DFT results

gas-phase ligand exchange Ni(acac)2 + AlI3 → Ni(acac)I + Al(acac)I2, acac: acetylacetonate by ωB97X-D3(BJ) → new Ni–I bond length in the first product 2.43 Å, Mayer bond order of the new Ni-I bond in the first product 1.11, partial atomic charge (Hirshfeld) on Ni in product 1 0.36 e, Al-O distance (new bond, second product) 1.80 Å, Mayer bond order (MBO) of the newly formed Al–O bond in the second product 1.59, partial atomic charge of aluminum in the second product (Hirshfeld method) 0.38 e